Calculated properties

r2SCAN meta-GGA run on tetragonal Ni2CuZn (space group #139) finished: lightness (L*) = 81, colour parameter a* = 0.00, colour coordinate b* = 5, chroma C* = 5
r2SCAN meta-GGA run on tetragonal Ca2Rh4AlSi3 (space group #115) finished: lightness (L*) = 80, colour parameter a* = 4, colour coordinate b* = 6, chroma C* = 8
r2SCAN meta-GGA run on HfFeRhSn (space group F-43m) finished: lightness (L*) = 70, colour parameter a* = -1, colour coordinate b* = -5, chroma C* = 5
r2SCAN+rVV10 run on tetragonal Sr4SbP2 (space group #122) finished: lightness (L*) = 55, colour parameter a* = -2, colour coordinate b* = -18, chroma C* = 18
r2SCAN meta-GGA run on cubic ZrPdCu4 (space group #216) finished: lightness (L*) = 79, colour parameter a* = 0.00, colour coordinate b* = 3, chroma C* = 3
r2SCAN meta-GGA run on orthorhombic Ca2Ir2B (space group #71) finished: lightness (L*) = 72, colour parameter a* = -2, colour coordinate b* = -3, chroma C* = 4
r2SCAN meta-GGA run on tetragonal BaRh2GaSn (space group #107) finished: lightness (L*) = 76, colour parameter a* = -1, colour coordinate b* = 2, chroma C* = 2
r2SCAN meta-GGA run on monoclinic Ca3AuSi3 (space group #12) finished: lightness (L*) = 71, colour parameter a* = 0.00, colour coordinate b* = -2, chroma C* = 2
r2SCAN meta-GGA run on tetragonal Mg3Ni4Al (space group #123) finished: lightness (L*) = 76, colour parameter a* = 4, colour coordinate b* = 4, chroma C* = 6
r2SCAN meta-GGA run on orthorhombic BaAl2Si2 (space group #62) finished: lightness (L*) = 78, colour parameter a* = -1, colour coordinate b* = -2, chroma C* = 2
r2SCAN meta-GGA run on trigonal CaGaSn (space group #156) finished: lightness (L*) = 73, colour parameter a* = 6, colour coordinate b* = 1, chroma C* = 6
r2SCAN meta-GGA run on monoclinic Pd8InSi2 (space group #12) finished: lightness (L*) = 80, colour parameter a* = 1, colour coordinate b* = 7, chroma C* = 8